Computed values

Crystal; Case; Method; Result
C54-TiSi2(131), Si/Ti termination, with H in a subsurface interstitial site; with a < b < c, H at 1.4 atoms/nm², most stable configuration at most 2.15 Å beneath the surface; rev-vdW-DF2; "height of H above the clean surface's top atoms -1.77 Å; distance from H to the nearest Si 1.74 Å; distance from H to the nearest Ti 1.84 Å; Bader charge of H -0.60 e"
single H_Si defect 4.4 Å beneath the Si-terminated t-MoSi2(112) surface; vacancy formation included, H at the side of the vacancy; rev-vdW-DF2; "height of H above the clean surface's top atoms -4.01 Å; displacement of H from the lattice site 0.88 Å; distance from H to the nearest Mo 1.77 Å; distance from H to the nearest Si 2.19 Å; Bader charge of H -0.27 e; largest displacement of a host atom 0.15 Å"
interstitial H in the Rh(100) subsurface; H coverage 10.4 atoms/nm² (6 per cell), most weakly bound atom at its most stable subsurface site within 2.15 Å of the surface, the rest staying adsorbed; rev-vdW-DF2; "height of H above the clean surface's top atoms -1.73 Å; distance from H to the nearest Rh 1.86 Å; distance from H to the nearest other H of the layer 3.08 Å; Bader charge of H -0.04 e"